Simulation summary

Compound, Space group, Case, Theory, Remark, Result
a single Ti adatom on Ir(111) under 3% of biaxial tension, -, -, DFT (PBEsol), not checked against measurements, "surface migration energy by the hopping mechanism, easiest direction 0.454 eV"
an extra Sn atom in organosilicate glass (SiCOH) with one methyl group to three Si, -, "charge +2, Fermi level at mid-gap, mean over cells' lowest sites", r2SCAN meta-GGA, not checked against measurements; the glass is a bond-switching model, solution energy referenced to bulk Sn 3.59 eV; formation energy with μ_Sn set to the energy of an isolated Sn atom 0.46 eV
InP, F-43m, "In knock-on, PKA bonded to 4 P, 144-atom supercell, 0 K, recoil along [0.27 -0.77 1], 48° from the direction to a bonded neighbor, impact parameter 1.0 Å relative to the In atom 4.0 Å ahead", r2SCAN molecular dynamics, not checked against measurements, total formation energy of the relaxed defects left by a recoil of 15.7 eV 5.48 eV; total formation energy of the relaxed defects left by a recoil of 17.2 eV 5.48 eV
the gas-phase abstraction Ta((CH3)3CN)(N(CH3)2)3 + CH3 → Ta(CH3C(CH2)(CH3)N)(N(CH3)2)3 + CH4, -, -, r2SCAN-D4//ωB97X-D3(BJ), the same calculation in ωB97M-V missed its lab check on transition metals' reaction enthalpies, ΔHr(T = 298 K) -12.2 kJ mol⁻¹
rutile TiO2, -, "titanium vacancy defect (Vac_Ti), overall spin moment 1 μB when the defect charge is -1, 0 μB when it is -2, metastable arrangement when it is -2", HISS, one charge is never the lowest (negative U); depends on the cell's size; the host also self-traps holes; such values missed their lab check, "photon energy of vertical emission on hole capture at charge -2, if radiative 0.46 eV; vertical optical transition energy for hole ionization at q = -1 3.98 eV"
α-Al2O3, R-3c, "interstitial Ta, in its lowest form at each charge", HSE06 hybrid DFT, the same atoms are lower as another defect; a doubtful state; the supercell may bias an open shell's anisotropy; not checked against measurements, "ΔE^f (q = +4, EF = Ev, hydrostatic, ΔV/V0 = -1.5%) 616 meV; ΔE^f (q = +4, EF = Ev, hydrostatic, ΔV/V0 = +1.5%) -602 meV; strain-induced shift in formation energy under -2% in-plane biaxial strain on (001), q = +4, EF = E_VBM 1295 meV; strain-induced shift in formation energy under +2% in-plane biaxial strain on (001), q = +4, EF = E_VBM -352 meV; formation energy relative to the unstrained crystal at -1% strain under [100] uniaxial stress, charge +4, Fermi energy at the valence band edge 224 meV; formation energy relative to the unstrained crystal at +1% strain under [100] uniaxial stress, charge +4, Fermi energy at the valence band edge -66 meV"
HfSiO4, I4_1/amd, "iron incorporated on the hafnium sublattice (Fe_Hf), charge -2, spin 2, about D2d symmetry, nucleus: Si with 4 O at 1.60 to 1.64 Å, 2.99 Å from the atom with the most spin, mean of 2 alike", PBEsol on HSE06 geometries, the isotropic part lacks core polarization, isotropic HFCC of ²⁹Si 0.50 MHz; ²⁹Si dipolar hyperfine coupling T (A∥ = a_iso + 2T) -0.54 MHz
wurtzite ZnO, -, "vacancy-lithium pair (Vac_Zn–Li_Zn), charge -1, spin 1, about C1 symmetry, nucleus: Zn with 4 O at 1.94 to 2.00 Å, 5.33 Å from the atom with the most spin", HSE06 hybrid DFT, the isotropic part lacks core polarization, smallest-magnitude principal value of the ⁶⁷Zn hyperfine tensor -7.92 MHz; principal component of A(⁶⁷Zn) with the second-largest absolute value -8.58 MHz; largest-magnitude principal value of the ⁶⁷Zn hyperfine tensor -10.7 MHz